First-principles data

| Crystal | Case | Theory | Remark | Result |
|---|---|---|---|---|
| amorphous In-Ga oxide (In:Ga = 1:2) | 48 Ga atoms, defect-free, quenched sample 6 | r²SCAN with semicore states | such values missed their lab check; a learned potential made the glass | mean size of the quadrupole coupling C_Q of ⁷¹Ga (over all) 20.4 MHz; mean size of the quadrupole coupling C_Q of ⁷¹Ga (over the 33 bonded to 4 O) 21.0 MHz; mean size of the quadrupole coupling C_Q of ⁷¹Ga (over the 14 bonded to 5 O) 18.4 MHz |
| amorphous In-Ga-Zn oxide (In:Ga:Zn = 5:1:6) | 6 Ga atoms, defect-free, quenched sample 5 | r²SCAN with semicore states | such values missed their lab check; a learned potential made the glass | mean size of the quadrupole coupling C_Q of ⁷¹Ga (over all) 16.2 MHz; mean size of the quadrupole coupling C_Q of ⁷¹Ga (over the 5 bonded to 4 O) 16.8 MHz |